Calculated properties

As substituting for Ga near the interface of Al2O3 on In0.5Ga0.5As(110), 9.1 Å into the In0.5Ga0.5As from interface 2, the lower (110) face of In0.5Ga0.5As against Al2O3, at a site bonded to 4 As
functional: r²SCAN
remark: one site in one model; one charge is only metastable; the same calculation in HSE06 missed its lab check
E(+2/+1) − E_V, with E_V of In0.5Ga0.5As: -0.07 eV
E(+1/0) − E_V, with E_V of In0.5Ga0.5As: 0.30 eV